DFT results

Compound; Symmetry; Functional; Result
AuCo2Si4; R-3m; r2SCAN; "wavelength of the dip in reflectivity 490 nm; dip reflectance 36 %"
InAuPdMg; F-43m; r2SCAN; mean atomic volume 17.5 Å3/atom
KAsO3; P212121; r2SCAN; "average K Bader charge 0.89 e; average As Bader charge 2.76 e; average O Bader charge -1.22 e"
SnInSc; P2_1/c; r2SCAN; "absorption cross section per unit volume of a small sphere in water from 400 to 700 nm 11 μm²/μm³; absorption cross section per unit volume of a small sphere in water from 700 to 1350 nm 3.6 μm²/μm³"
AmPuAl2O6; Cm; r2SCAN; net magnetic moment μ 1.10 Bohr magnetons per atom
ReCuCl6; C2/m; r2SCAN+rVV10; net magnetic moment μ 0.25 Bohr magnetons per atom
NiSr2Sb2; C2/m; r2SCAN+rVV10; DOS at the Fermi level 0.49 per eV per atom
RbSeO2F; P21/m; r2SCAN; "hole effective mass at 23 degrees from the crystallographic a direction 2.6 m0; hole eff. mass (3° from [101]) 5.3 m0; hole effective mass along [010] 10 m0"
InAuPd6; C2/m; r2SCAN; "mean Bader atomic volume of palladium 15.7 Å^3; mean Bader atomic volume of gold 17.4 Å^3; mean Bader atomic volume of indium 14.4 Å^3"
Ga3AuLa4; Pmm2; r2SCAN; "average La Bader charge 1.30 e; average Au Bader charge -1.63 e; average Ga Bader charge -1.19 e"
Mg3CdS4; P-43m; HSE06; "computed min. direct gap 3.77 eV; computed band gap with SOC 3.75 eV"
Ir4Ti3Sc; P4/mmm; r2SCAN; "imaginary part of the interband dielectric function at 3 eV 22; imaginary part of the interband dielectric function at 5 eV 15"